First-principles data

Q: What does HSEsol give for monoclinic Os2SiGe [P21] (remark: doubtful: it includes the strain energy of another functional's geometry)?
A: The energy of mixing from OsGe and OsSi in the P213 structure is 12.77 meV/atom.